DFT results

| crystal | case | theory | remark | height of the +1/0 charge-state transition level above the valence band maximum of monoclinic ZrO<sub>2</sub> [eV] |
|---|---|---|---|---|
| an O vacancy near the interface of monoclinic ZrO2(001) on amorphous SiO2 | 0.6 Å into the amorphous SiO2 from interface 2, at a site bonded to 1 Si + 1 Zr | r2SCAN | one site in one model; a metastable level in HSE06; the same calculation in HSE06 missed its lab check | 2.55 |